hexagonal NiWP in P-62m by r2SCAN meta-GGA -> shortest Ni–P distance 2.20 angstrom, shortest W–P distance 2.40 angstrom
monoclinic TaZrS4 in C2/m by r2SCAN+rVV10 -> shortest Ta–S distance 2.46 angstrom, shortest Zr–S distance 2.55 angstrom